{"formula": "Mg3S2Se", "sg": "Cc", "xc": "DFT-r2SCAN", "volume [Å³/atom]": 24}
{"formula": "Cs2AgAuBr3Cl3", "sg": "Fmm2", "xc": "MACE-MPA-0 (machine-learned potential)", "volume [Å³/atom]": 35}
{"formula": "Ga4AlBN4Sb2", "sg": "Cm", "xc": "DFT-PBEsol", "volume [Å³/atom]": 14}
{"formula": "triclinic ordered AgGe2As1.5P1.5", "sg": "P1", "xc": "DFT-r2SCAN", "volume [Å³/atom]": 22}
{"formula": "orthorhombic Au-Ag-Ga compound Au5Ag6Ga", "sg": "Immm", "xc": "MACE-MPA-0 (machine-learned potential)", "volume [Å³/atom]": 18}
{"formula": "hexagonal W-Co compound WCo5", "sg": "P-62m", "xc": "DFT-PBEsol", "volume [Å³/atom]": 11}
{"formula": "rhombohedral Ba2SrLu4O9 (barium strontium lutetium oxide)", "sg": "R3", "xc": "DFT-PBEsol", "volume [Å³/atom]": 16}
{"formula": "HfTiS2Se2", "sg": "Pm", "xc": "r²SCAN+D3(BJ)", "volume [Å³/atom]": 22}
{"formula": "tetragonal ordered CdSe0.5S0.5", "sg": "P-4m2", "xc": "PBEsol+D3", "volume [Å³/atom]": 26}
{"formula": "tetragonal SrRuSb2 (strontium ruthenium antimonide)", "sg": "P4/nmm", "xc": "PET-OMAD-S (machine-learned potential)", "volume [Å³/atom]": 26}
{"formula": "monoclinic Mo2Co3NiSi6 (molybdenum cobalt nickel silicide)", "sg": "Pm", "xc": "DFT-PBEsol", "volume [Å³/atom]": 13}
{"formula": "Ba2Pd2Se3S", "sg": "Pm", "xc": "DFT-r2SCAN", "volume [Å³/atom]": 28}
{"formula": "rhombohedral Rb2InBiCl6 (rubidium indium bismuth chloride)", "sg": "R3", "xc": "DFT-PBEsol", "volume [Å³/atom]": 34}
{"formula": "tetragonal ordered Sr1.5Ca0.5CuSb", "sg": "P-4m2", "xc": "DFT (LDA)", "volume [Å³/atom]": 27}
{"formula": "orthorhombic ordered CdSe0.125Te0.875", "sg": "Pmm2", "xc": "DFT-r2SCAN", "volume [Å³/atom]": 34}
{"formula": "tetragonal SnGeSi4", "sg": "I-4m2", "xc": "PET-OMat-S (machine-learned potential)", "volume [Å³/atom]": 23}